DFT results

compound & case & method & remark & result \\
\hline
complex of one oxygen vacancy and 2 hydrogen atoms near the m-HfO₂(001)/a-SiO₂ interface & 6.2 Å into the amorphous SiO2 from interface 1 & HSE06 hybrid DFT & one site in one model; its depth differs with its charge & integrated spin density in charge state +2 0.00 μB \\
bare Ru(0001) & band of the skeletal bend at O bonded to C and two Ru (mixed with the Ru-C stretch of CH2 bonded to O and Ru; one mode per cell) at the reacting site after the step OMe* → H2C=O* + H* (earlier: OMe is adsorbed alone), 1.0 nm² cell & r²SCAN+rVV10 & the product may have lower forms & share of the assigned vibration in the band 46 % \\